Simulation summary

Q: What does PW91 give for tetragonal GaCu₂ [I4/mmm, No. 139]?
A: The density of states within about 0.2 eV of the Fermi energy is 0.246 states/eV per atom and the average Fermi velocity is 11.01 10⁵ m/s.